Computed values

According to r²SCAN, an In atom (neighbours O at 2.05, 2.06, 2.08, 2.15 and 2.24 Å; nearest metal Ga at 2.78 Å) in InGaZnO4 (amorphous, low density, 4.75 g/cm³) (melt-quench model no. 5, without defects) (remark: not checked against measurements; a learned potential made the glass) has an In 1s binding energy shift in the initial-state approximation, relative to the In mean in the pristine film of 0.12 eV.